1. AlBNSb (Pmm2): PBE ΔE_f 0.0 eV atom⁻¹
2. MnZnS2 (P-3m1): PBE (remark: not the ground state) ΔE_f -0.5 eV atom⁻¹